First-principles data

crystal; system; method; remark; trap depth Ec − Et (+1/-1) [eV]
substitutional fluorine impurity (F_O) in low-density (5.53 g cm⁻³) amorphous InGaZnO₄; at an O site originally bonded to Zn at 1.98 Å, In at 2.15 Å, In at 2.40 Å, In at 2.40 Å; HSE06 hybrid DFT; "a learned potential made the glass; not checked against measurements; one site in one model"; -0.65